Computed values

Task: estimate the DFT-r2SCAN result for cubic perovskite cesium triiodogermanate.
Answer: hole mass (harmonic mean over directions) 0.051 m_e, shear modulus (Hill average) 12.85 GPa, Young's modulus (Hill average) 31.89 GPa, elastic constant C11 44.07 GPa and elastic constant C12 8.71 GPa

Q: What does mBJ give for Sc3In3AlN7 [Cm] (+1% biaxial strain in the (001) plane)?
A: The hole mass (harmonic mean over directions) is 0.880 m_e.